Simulation summary

isolated neutral Ni–In atom pair, ΔE = E_pair − ΣE_atom, lowest electronic state identified by scalar-relativistic ωB97M-V (remark: not checked against measurements) → potential energy of interaction with the atoms 2.2 Å apart -1.349 eV
InAl7N8 (Cm), Ga(In) defect, atomically ordered alloy, each species in equilibrium with its pure elemental phase by rev-vdW-DF2 with HSE06 band edges (remark: not checked against measurements) → defect formation enthalpy with the Fermi energy at midgap -1.95 eV, most stable charge state with the Fermi level at midgap 0.00 e